First-principles data

Sn₂PtSe₆ (R3̄, rhombohedral) by r²SCAN+rVV10 -> volume 24.9 Å³/atom
HgZn₂Te₃ (Imm2, orthorhombic), (010) face, 19.7 Å slab by r2SCAN -> ionization energy 5.17 eV